Computed values

formula; case; theory; remark; result
isolated P⁰–Sb⁰ atom pair; spin-polarized (unrestricted), lowest state found; scalar-relativistic r2SCAN; the basis may hold a barely bound electron too tightly; expectation value of S² (0.4 Å apart) 2.02
an O vacancy near the interface of amorphous HfO2 on amorphous InGaZnO4; 0.0 Å into the amorphous HfO2 from interface 1, at a site bonded to 2 Hf + 1 In + 1 Zn; TASK; "one site in one model; a metastable level in HSE06; includes a wider rearrangement of the stack; not converged with the cell's size; the same calculation in HSE06 missed its lab check"; transition level above valence band of amorphous InGaZnO4 (+1/0) 2.00 eV
bare W(110) versus amorphous SiO2 with 4.1 OH per nm²; "initial uptake of MoOCl4 after the inhibitor acetylacetone (enol) (100 Pa; a full layer wherever it stays), precursor at 10 Pa"; transition-state theory on rev-vdW-DF2//r2SCAN+rVV10 (no better than guessing on published processes); "this method missed its lab check on sticking probabilities; first steps on ideal surfaces, not a film's selectivity; one patch of a glass that a learned potential made; the limits are for a further step that takes 1 s or no time; the slab has a lower form; this approach missed its lab check on selectivity; uptake on W(110) is rough"; "lower limit of log10 of the uptake rate on W(110) over that on SiO2 (250 °C) -6.3; lower limit of log10 of the uptake rate on W(110) over that on SiO2 (400 °C) -7.9; lower limit of log10 of the uptake rate on W(110) over that on SiO2 (550 °C) -8.8; upper limit of log10 of the uptake rate on W(110) over that on SiO2 (250 °C) 2.2; upper limit of log10 of the uptake rate on W(110) over that on SiO2 (400 °C) 2.0; upper limit of log10 of the uptake rate on W(110) over that on SiO2 (550 °C) 1.7"
near-interface N dangling bond back-bonded to two Si for Si3N4 on Si(001); 3.3 Å into the amorphous Si3N4 from interface 1, total charge 0, reaction: N-H + H′2 → N-H′ + HH′; HSE06 + transition-state theory with a kT/h prefactor; "one path at one site in one model; not checked against measurements"; "log10 of the zero-point-corrected forward rate per second (at 125 °C) -23.3; log10 of the zero-point-corrected forward rate per second (at 400 °C) -8.3; log10 of the zero-point-corrected reverse rate per second (at 125 °C) -27.0; log10 of the zero-point-corrected reverse rate per second (at 400 °C) -10.5"
Σ85 (11 7 0)[001] symmetric tilt grain boundary in bcc Mo; -; r²SCAN; not checked against measurements; work of separation 4.54 J/m²
the gas-phase dissociative electron attachment e⁻ + AlF3(PMe3) → AlF2(PMe3)⁻ (as loosely held pieces) + F; -; r2SCAN-D4//ωB97X-D3(BJ); not checked against measurements; thermochemical threshold energy at 0 K 6.02 eV
amorphous InGaZnO4 (cooled at 3 K/ps); Zn atom (bonded to 4 O at 1.93 to 2.03 Å), defect-free, quenched sample 2; r²SCAN; "such values missed their lab check; a learned potential made the glass"; "quadrupole coupling C_Q of ⁶⁷Zn 14.3 MHz; field-gradient asymmetry η 0.63"
bare W(110); "reaction Hf(NMe2)4 → C8H23HfN4* + H* (by C-H scission; Hf(NMe2)4 = tetrakis(dimethylamido)hafnium) at a full inhibitor layer of (diethylamino)trimethylsilane (bound by SiMe3(NEt2) → SiC7H18N* + ½ H2; 2.0 per nm²), 1.48 nm² cell"; r2SCAN+rVV10; "not checked against measurements; an unconfirmed saddle; the inhibitors move aside, over an unknown barrier"; "transition-state energy (relative to the separated reactants) 0.65 eV; activation barrier (from the adsorbed state) 1.49 eV; shift of the transition-state energy by the inhibitor (inhibited less uninhibited surface, each at its best site) 4.27 eV"